Calculated properties

compound, system, functional, total spin population on the Al atoms [electrons], total spin population on the O atoms [electrons], total spin population on the Zr atoms [electrons]
sapphire (aluminium oxide), "point defect Zr_Al, q = -1, S = 1, approximate C3 symmetry", DD-PBE0 on HSE06 geometries, 0.10, 0.56, 1.34